First-principles data

## ordered In0.2Al0.8N in Cmc21, #36, (530) facet
r²SCAN results
specific surface energy: 2.23 J m-2

## Bi3Mn2SbSeS7 in Cm, #8, (31-1) facet
r²SCAN+rVV10 results
specific surface energy: 0.51 J m-2

## KTlCS3 in Cc, #9, (100) facet
r²SCAN+rVV10 results
specific surface energy: 0.24 J m-2

## ZnPdSe2 in P42/mmc, #131, (104) facet
r²SCAN results
specific surface energy: 0.62 J m-2

## PtTi14As7Te14 in R-3, #148, (0001) facet
r²SCAN results
specific surface energy: 0.12 J m-2

## TaZn2Ga in I4/mmm, (110) surface
r²SCAN results
specific surface energy: 1.39 J m-2

## SiTe2 in P-3m1, (10-11) surface
vdW-DF-cx results
specific surface energy: 0.40 J m-2

## Ba2V2Te2O11 in P21/m, #11, (012) facet
r²SCAN results
specific surface energy: 0.44 J m-2